Simulation summary

amorphous SiBCN with 8% H (modelled as Si28B24N54C8H10), reaction Si-N + H2 → Si-H + H-N of one molecule with one Si-N bond, at one 1.77 Å bond picked as typical, with the attacked Si bonded to 4 N, and the leaving N to 1 B and 2 Si at angles of 110° and 130° to the bond | PBE0-D3(BJ) on r2SCAN+rVV10 geometries (remark: the glass is a bond-switching model; this glass's gap and easiest reactions may be those of defects; the highest of 2 saddles; the attacked bond doesn't fully break) | calculated transition-state band gap at Γ 3.89 eV
the aqueous cleavage of the Si-O bond of Si(OH)-O at a corner of the cube Si8O12, whose other corners bear H (a cluster model of SiO2) by HF2⁻, 3 further explicit waters, etchant at 1 mol/L, associative path | PBE0-D3(BJ)/SMD//B3LYP-D4 (remark: this method missed its lab check; in ωB97M-V/SMD it lies below a neighboring minimum, so is no barrier from that side) | first transition-state free energy referenced to the reactants at infinite separation (silicon–fluorine bond formation, 25 °C) 28.5 kJ mol⁻¹
amorphous indium gallium oxide with an atomic In:Ga ratio of 1:2, O vacancy (charge +1; the missing O was bonded to 1 In and 3 Ga; nearest metals Ga at 2.1 Å, In at 2.1 Å, Ga at 2.2 Å, Ga at 2.4 Å and Ga at 3.2 Å) | HSE06 on r2SCAN geometries (remark: not checked against measurements; a learned potential made the glass; it may ionize in a larger cell; this form is never the stable one in HSE06) | standard deviation of the full EPR spectrum due to In, Ga and H hyperfine splittings 450.6 mT | second-moment width √M2 of the full In, Ga and H ESR hyperfine envelope omitting the nucleus with the largest share of M2 15.7 mT | spin participation ratio (as a fraction of a cell of about 180 atoms) 0.031
α-cristobalite SiO2(101) with a surface F concentration of 4.9 × 10¹⁴ atoms/cm², etch step (*O)3SiF + COF2(g) → (*O)2SiF2 + *OCOF (COF2 breaking the Si-O back bond), 1.63 nm² slab model | transition-state theory on HSE06-D3(BJ)//r2SCAN+rVV10 with a ωB97M-V cluster correction (remark: r2SCAN+rVV10 missed its lab check on barriers) | log10(r/s⁻¹) for barrier crossing per vacant site from the gas at 1 Torr and 25 °C -31.1 | log10(r/s⁻¹) for barrier crossing per vacant site from the gas at 1 Torr and 250 °C -17.4 | log10(r/s⁻¹) for barrier crossing per vacant site from the gas at 1 Torr and 600 °C -9.9 | log10 k (k in s⁻¹, reaction from the adsorbed state, 25 °C) -24.2 | log10 k (k in s⁻¹, reaction from the adsorbed state, 250 °C) -9.3 | log10 k (k in s⁻¹, reaction from the adsorbed state, 600 °C) -1.3
wurtzite gallium(III) nitride, Mn atom occupying a Ga lattice site (Mn_Ga), charge +2, spin 1, about C3v symmetry, nucleus: Ga with 4 N at 1.94 to 1.96 Å, 5.53 Å from the atom with the most spin, mean of 6 alike | PBEsol on HSE06 geometries | ⁶⁹Ga quadrupole coupling constant 4.82 MHz | atomic spin population (Voronoi partitioning) 0.001 electrons
CH3C(CH2)N* dissociation into CH3CCH2* and N* on the N-terminated ε-TaN(10-11) surface | RPBE//rev-vdW-DF2 (remark: not checked against measurements) | ΔEr (each adsorbed species calculated separately) -0.13 eV
the gas-phase ion-pair formation e⁻ + Ru(CO)(N2) → Ru(N2)⁻ + CO⁺ + e⁻ | ωB97M-V//ωB97X-D3(BJ) (remark: not checked against measurements; unsure, as CCSD(T) disagrees; spin-contaminated) | minimum energy thermochemically required for the reaction at 0 K 15.61 eV
gas-phase ion-pair formation e⁻ + SiBr(OMe) → Si(OMe)⁺ + Br⁻ + e⁻ | B2GP-PLYP-D3(BJ)//ωB97X-D3(BJ) (remark: not checked against measurements) | minimum energy thermochemically required for the reaction at 0 K 6.83 eV
bond-breaking step that turns adsorbed CH2CN into adsorbed CHCN plus hydrogen adatom on N/Ti-terminated TiN(100) | harmonic transition-state theory on rev-vdW-DF2 (remark: this method missed its lab check on barriers) | log10 k_fwd (s⁻¹) at 200 °C -4.8 | log10 k_fwd (s⁻¹) at 300 °C -1.8 | log10 k_fwd (s⁻¹) at 400 °C 0.4 | log10(k_rev/s⁻¹) at 300 °C, per site at unit coverages 8.1
Ti-substituted NbSi2(10-12) (Si-terminated, one Si → Ti, site depth 1.9 Å) | r2SCAN+rVV10 on rescaled rev-vdW-DF2 geometries (remark: the same calculation in rev-vdW-DF2 missed its lab check on pure metals) | substitutional energy of Ti at the Si site (μ_Ti and μ_Si from the pure solids) 1.00 eV | seg. energy (ref. like site at depth 4.1 Å, negative favors this site) 0.04 eV
argon–zirconium neutral-atom pair in isolation, head-on approach along the lowest potential curve found, at the stated c.m. energy | scalar-relativistic MP2 (remark: not checked against measurements) | r_min at 1000 eV 0.550 Å | r_min at 3000 eV 0.3764 Å
gaseous SiMe2(OEt), name: ethoxodimethylsilicon | ωB97M-V//ωB97X-D3(BJ) (remark: not checked against measurements) | vertical ionization potential 7.00 eV | ionization energy (adiabatic) 5.75 eV | vertical electron affinity EA_v 0.36 eV | AEA 1.04 eV | vertical photodetachment energy of the anion 1.66 eV
HfO2 with an amorphous structure, reaction Hf-O + H2 → Hf-H + H-O of one molecule with one Hf-O bond, for one representative 2.2 Å Hf–O bond, attacked Hf coordinated by 8 O, leaving O by 3 Hf, at 103° and 144° to the breaking bond | rev-vdW-DF2 on r2SCAN+rVV10 geometries (remark: barely checked against measurements; a learned potential made the glass; other bonds change too; probably about 0.2 eV too low, to judge by coupled cluster on molecules; the search is unsure in glasses with a metal; includes the molecule's move from another atom, where it may react more easily; the attacked bond doesn't fully break; a higher saddle may lie on the way) | barrier height from the molecule's lowest-energy configuration adjacent to the bond 2.28 eV
wurtzite GaN with Ca on 16.7% of the cation sites and Si on 16.7% of the cation sites, stress-free, one quasi-random Ga32Ca8Si8N48 cell | HSE06 (remark: not checked against measurements; functionals disagree widely) | kt^2 0.9 %
an isolated pair of neutral Sr and Nb atoms, lowest electronic state found, relative to the separate atoms | scalar-relativistic Hartree-Fock (remark: not checked against measurements) | interatomic potential at 0.3 Å 9661.7 eV | interatomic potential at 0.35 Å 6465.0 eV | interatomic potential at 0.4 Å 4559.1 eV | interatomic potential at 0.45 Å 3304.9 eV | interatomic potential at 0.5 Å 2357.6 eV | interatomic potential at 0.6 Å 1292.9 eV
t-Hf0.5Zr0.5O2 (space group P42/nmc) co-doped with 6.25% Al and 6.25% Sc on cation sites plus 3.12% compensating V_O per O site, cell and ions relaxed to zero stress, single Hf14Zr14Al2Sc2O62 SQS cell | PBEsol (remark: the same calculation in r2SCAN+rVV10 missed its lab check; the tetragonal cell is distorted, and is tetragonal only on average; the cell is held, and may deform if free; linear only in small fields) | average low-frequency dielectric constant at constant strain 54.4 | minimum principal static dielectric constant (clamped, constant strain) 25.9 | intermediate principal static dielectric constant (strain-clamped) 39.3 | highest principal static relative permittivity at constant strain 98.1
tetragonal Mo5Ge3 [I4/mcm], structure optimized with r2SCAN | LAK | Sharvin conductance per unit area through the (001) plane 0.504 ×10¹⁵ S/m² | Sharvin conductance per unit area through the (100) plane 0.432 ×10¹⁵ S/m² | Sharvin conductance per unit area through the (110) plane 0.400 ×10¹⁵ S/m² | Sharvin conductance per unit area through the (101) plane 0.482 ×10¹⁵ S/m² | Sharvin conductance per unit area through the (111) plane 0.473 ×10¹⁵ S/m²
near-interface N dangling bond back-bonded to two Si for Si3N4 on polar Al0.25Ga0.75N faces, 5.2 Å into the amorphous Si3N4 from interface 1, the metal face, (0001), of Al0.25Ga0.75N against Si3N4, total charge 0, reaction: N• + H2 → N-H + H | LC-ωPBE (remark: one path at one site in one model; not checked against measurements) | Ea (forward) 0.72 eV | energy of the transition state relative to the final state 1.02 eV | energy change of the reaction (products minus reactants) -0.30 eV
rutile-phase TiO2 containing 1 Zn and 2 Ta in place of Ti atoms per 8 formula units, energetically preferred among the configurations studied, mechanically free, space group No. 44 (Imm2) | PBEsol (remark: not checked against measurements) | ω_min of the optical phonons at Γ (24-atom cell, nonanalytic term excluded) 29 cm⁻¹ | highest Γ-point optical phonon frequency (24-atom cell, without LO-TO splitting) 849 cm⁻¹
non-crystalline In–Ga–Zn oxide with [In]:[Ga]:[Zn] = 1:1:2, In atom (bonded to 5 O; 3.82 Å from the defect) at an O vacancy holding one H (charge +1; as H on metal; the missing O was bonded to 1 In, 1 Ga and 1 Zn; nearest metals Ga at 1.6 Å, In at 2.1 Å, Zn at 2.4 Å, Zn at 3.2 Å and Zn at 3.3 Å) | r2SCAN (remark: not checked against measurements; a learned potential made the glass; without the cell's charged background, about 0.2 eV higher per unit of positive charge; with the core hole its sign may differ) | In 1s binding energy shift in the initial-state approximation, relative to the In mean in the pristine film 0.22 eV | initial-state contribution to the In 1s binding energy shift, referenced to the same atom with no defect present 0.12 eV
amorphous InGaZnO4 of low density (5.24 g/cm³), Ga atom (bonded to 4 O; 2.84 Å from the defect) at an O vacancy (charge +2; the missing O was bonded to 1 In, 1 Ga and 1 Zn; nearest metals In at 2.5 Å, Zn at 2.7 Å, Ga at 2.8 Å, Zn at 3.0 Å and In at 3.1 Å) | LAK on r2SCAN geometries (remark: such values missed their lab check; a learned potential made the glass) | ⁷¹Ga QCC (C_Q) 24.9 MHz
c-elemental silicon, Mo in an interstitial position (Mo_i), neutral charge state | PBEsol (partly with r2SCAN force constants) + T-matrix and Boltzmann transport (remark: the same calculation in r2SCAN missed its lab check; from a small supercell, whose images affect the defect strongly) | lattice thermal conductivity at 300 K for a defect concentration of 1 × 10¹⁷ cm⁻³ 131 W m⁻¹ K⁻¹ | phonon thermal conductivity at 300 K and a defect density of 1 × 10¹⁸ cm⁻³ 128 W m⁻¹ K⁻¹ | lattice thermal conductivity κl (300 K, 1e19 defects/cm³) 109 W m⁻¹ K⁻¹ | lattice thermal conductivity at 300 K for a defect concentration of 1 × 10²⁰ cm⁻³ 59.1 W m⁻¹ K⁻¹
first activated complex formed when an aqueous OH⁻ ion breaks the silicon–oxygen bond of the SiO2 model compound Si(OH)3-OSiF3, 3 further explicit waters, etchant at 1 mol/L, associative path; at this point: Si-O forms and 2 H transfers | B3LYP-D4/C-PCM | distance between the central Si and the leaving O 1.730 Å | absolute value of the imaginary frequency 165 cm⁻¹ | Si-O distance (forming bond) 2.166 Å | attack angle relative to the bond to the leaving group 176 degrees
Sc-enriched APB on (2 1 0) with fault vector 1/2[1 -1 1] in CsCl-type ScAl | PBEsol + Landauer transport (remark: the same calculation in r2SCAN missed its lab check on pure metals' clean boundaries; without spin, though a magnetic state lies lower) | RA product 3.00 fΩ m² | R̄ 53.4 % | ballistic Landauer conductance per unit area 0.1782 ×10¹⁵ S/m²
H2 on unpassivated C54-TiSi2(001), molecular adsorbate, areal density 0.64 nm⁻² | RPBE (remark: not checked against measurements; the thin slab distorts; the surface is metastable, as it has a lower form) | E_slab+ads − E_slab − E_ads,free -0.17 eV
Mn at the (10-11)[1-210] symmetric tilt grain boundary in hcp Ru, occupying Ru lattice sites, 1.52 solutes per nm² | PBEsol + Landauer transport (remark: the same calculation in r2SCAN missed its lab check on pure metals' clean boundaries; the functionals differ widely on the added resistance; what a magnetic solute adds depends strongly on the functional; the functionals differ on the solute's moment; may not be converged) | spin-up areal resistance 0.582 fΩ m² | AR_↓ 0.647 fΩ m²
cubic aluminium (Al) [Fm-3m], In-vacancy complex (V_Al–In_Al), ground-state configuration along the migration path | PBEsol (remark: this method missed its lab check) | minimum principal component of the elastic dipole tensor (positive = expansive) 0.7 eV | intermediate eigenvalue of the elastic dipole tensor (positive for lattice expansion) 2.5 eV | largest principal value of the elastic dipole tensor (positive for lattice expansion) 2.6 eV
one copper atom incorporated on the silicon sublattice of ScSi at 0.4 Å below the scandium-terminated (010) face, axes c < a < b | RPBE on rescaled rev-vdW-DF2 geometries (remark: the same calculation in rev-vdW-DF2 missed its lab check on pure metals; reference state: run without spin, though it may be magnetic) | seg. energy (ref. like site at depth 5.4 Å, negative favors this site) -0.18 eV
monoclinic W2As3 [C2/m], r2SCAN-optimized geometry with lattice parameters b < c < a | r2SCAN + Boltzmann transport with a constant mean free path (remark: this method missed its lab check; the bands' parts of the mean Hall coefficient nearly cancel, so unequal scattering could change even its sign) | apparent carrier density 1/(e·abs(⟨RH⟩)) at 295 K 4.35 ×10²² cm⁻³ | Hall mobility at 295 K divided by the mean free path in nm 0.482 cm²/Vs
Ba-doped polar orthorhombic HfO2 (Pca2₁) with Ba on 3.12% of cation sites and charge-compensating vacancies on 1.56% of O sites, Hf31BaO63 SQS (one configuration), (001) film strained biaxially by +3%, collective polarization reversal, anions crossing the cation planes, Pbcm-mediated | PBEsol (remark: not checked against measurements) | ΔEsw (switching barrier) 169.1 meV per formula unit | energy of the switched state relative to the initial state, with the dopant sites unchanged 0.0 meV per formula unit | Ps along c (ΔP/2) 72.6 μC/cm²
Rh_4 on clean RuAl(110), most stable 3D or vertical isomer | PBEsol | minimum Rh–Rh distance within the cluster 2.44 Å | closest contact with a surface Ru atom 2.37 Å | total Bader charge of the cluster -1.49 e | net Hirshfeld spin moment of the cluster 0.0 Bohr magnetons | adhesion energy relative to the free cluster frozen in its supported geometry (positive = bound) 10.84 eV
elementary step CH2CHC* + O* → CHCHC* + OH* on Rh(111) | RPBE//rev-vdW-DF2 (remark: not checked against measurements) | ΔEr (each adsorbed species calculated separately) 0.45 eV